Within B3LYP-D4/C-PCM, the first transition state for cleavage of the Ga–P bond in the GaP cluster model Ga(OH)2(H2O)-PH2 by OH⁻ in aqueous solution (3 further explicit waters, etchant at 1 mol/L, hydrolysis; at this point: Ga-O forms and Ga-P breaks) is found to have a length of the Ga–P bond to the leaving group of 3.292 Å, a modulus of the imaginary frequency ω_i of 99 cm-1, a gallium–oxygen separation along the forming bond of 1.975 Å and an angle between the incoming and leaving groups at the reaction center of 72 deg.
the first saddle point on the reaction path for Ga–P bond rupture by H3PO4 in water-solvated Ga(OH)2(H2O)-PH2 (cluster model for GaP) (3 further explicit waters, etchant at 1 mol/L, a path on which the metal first binds the new group; at this point: Ga-O forms) was studied in B3LYP-D4/C-PCM, where its length of the Ga–P bond to the leaving group equals 2.318 Å, its modulus of the imaginary frequency ω_i equals 39 cm-1, its gallium–oxygen separation along the forming bond equals 3.062 Å and its angle between the incoming and leaving groups at the reaction center equals 77 deg.
the first intermediate in the aqueous oxidation of the Ga-P bond of Ga(OH)2(H2O)-PH2 (a cluster model of GaP) by HO2⁻ (3 further explicit waters, etchant at 1 mol/L, multistep oxidation; at this point: with the bond whole and no new group other than water on the metal after the oxidant has split) was studied in B3LYP-D4/C-PCM, where its length of the Ga–P bond to the leaving group equals 2.440 Å.
Within B3LYP-D4/C-PCM, the intermediate in the aqueous cleavage of the Ga-P bond of GaCl2(H2O)-PH2 (a cluster model of GaP) by water (3 further explicit waters, in pure water, hydrolysis; at this point: with the bond whole and no new group other than water on the metal) is found to have a length of the Ga–P bond to the leaving group of 2.625 Å.
the first TS on the Ga–P cleavage pathway for water attack on the GaP model cluster Ga(OH)2(H2O)-PH2 in aqueous solution (3 further explicit waters, in pure water, hydrolysis; at this point: H transfer) was studied in B3LYP-D4/C-PCM, where its length of the Ga–P bond to the leaving group equals 2.378 Å and its modulus of the imaginary frequency ω_i equals 1148 cm-1.
transition state 2 of the aqueous-phase Ga(OH)2(H2O)-PH2 + HF reaction (Ga–P scission, cluster model of GaP) (1 further explicit water, etchant at 1 mol/L, a path on which the metal first binds the new group; at this point: 3 H transfers) was studied in B3LYP-D4/C-PCM, where its length of the Ga–P bond to the leaving group equals 2.363 Å and its modulus of the imaginary frequency ω_i equals 1143 cm-1.
the second transition state in the aqueous oxidation of the Ga-P bond of GaCl2(H2O)-PH2 (a cluster model of GaP) by Br2 (3 further explicit waters, etchant at 1 mol/L, multistep oxidation; at this point: Ga-P breaks) was studied in B3LYP-D4/C-PCM, where its length of the Ga–P bond to the leaving group equals 3.045 Å and its modulus of the imaginary frequency ω_i equals 42 cm-1.
the second intermediate species formed as HF splits the gallium–phosphorus bond of Ga(OH)2(H2O)-PH2 (a cluster mimicking GaP) in aqueous solution (2 further explicit waters, etchant at 1 mol/L, a path on which the metal first binds the new group; at this point: with the bond whole and a new group other than water on the metal) was studied in B3LYP-D4/C-PCM, where its length of the Ga–P bond to the leaving group equals 2.642 Å, its length of the new Ga-F bond equals 1.844 Å and its angle subtended at the central atom by the added group and the leaving group equals 86 deg.
Within B3LYP-D4/C-PCM, the first saddle point on the reaction path for Ga–P bond rupture by H3PO4 in water-solvated GaCl2(H2O)-PH2 (cluster model for GaP) (3 further explicit waters, etchant at 1 mol/L, a path on which the metal first binds the new group; at this point: Ga-O forms) is found to have a length of the Ga–P bond to the leaving group of 2.326 Å, a modulus of the imaginary frequency ω_i of 61 cm-1, a gallium–oxygen separation along the forming bond of 2.462 Å and an angle between the incoming and leaving groups at the reaction center of 80 deg.
Within B3LYP-D4/C-PCM, the second intermediate in the aqueous oxidation of the Ga-P bond of Ga(OH)2(H2O)-PH2 (a cluster model of GaP) by Cl2 (3 further explicit waters, etchant at 1 mol/L, multistep oxidation; at this point: with the bond whole and no new group other than water on the metal after the oxidant has split) is found to have a length of the Ga–P bond to the leaving group of 2.430 Å.
the first transition state in the aqueous cleavage of the Ga-P bond of Ga(OH)2(H2O)-PH2 (a cluster model of GaP) by acid hydrolysis with H3O⁺ (2 further explicit waters, etchant at 1 mol/L, hydrolysis; at this point: 3 H transfers) was studied in B3LYP-D4/C-PCM, where its length of the Ga–P bond to the leaving group equals 2.350 Å and its modulus of the imaginary frequency ω_i equals 1136 cm-1.
the first intermediate (IM1) of the aqueous GaCl2(H2O)-PH2 + HBr reaction (Ga–P cleavage, GaP cluster model) (3 further explicit waters, etchant at 1 mol/L, its parts already together, a path on which the metal first binds the new group; at this point: with the bond whole and no new group other than water on the metal) was studied in B3LYP-D4/C-PCM, where its length of the Ga–P bond to the leaving group equals 2.389 Å.